When 1/2[11̄0](111) slip in CdTe (space group F4̄3m) (in the shuffle set, with 10×10²⁰ free holes per cm³) is calculated with LDA on r²SCAN geometries (remark: not checked against measurements), the γ_usf, relaxed parallel as well as perpendicular to the slip plane is 401 mJ/m².
We ran ωB97M-V//ωB97X-D3(BJ) on dissociative electron attachment to gas-phase Fe(CO)₃(PH₃) producing Fe(CO)₂(PH₃)⁻ and CO (remark: not checked against measurements; the double hybrid and the other functionals disagree; a ground state's spin is unsure) and found that its thermochemical threshold at 0 K is 0.64 eV.
When Mo(111): cyclo[CH(O)CHCHCHCHCH]* → cyclo[CCH(O)CHCHCHCH]* + H* is calculated with optB88-vdW//rev-vdW-DF2 (remark: the same calculation in rev-vdW-DF2 missed its lab check), the barrier height from the adsorbed reactant to the transition state is 0.74 eV.
When Mg2Cu3Si (space group P63/mmc) is calculated with PBEsol + Boltzmann transport (remark: the same calculation in r2SCAN missed its lab check), the ρ_a(295 K), phonon-limited is 9.81 μΩ cm, the ρ_c(295 K), phonon-limited is 4.24 μΩ cm and the directionally averaged electron-phonon resistivity at 295 K is 6.83 μΩ cm.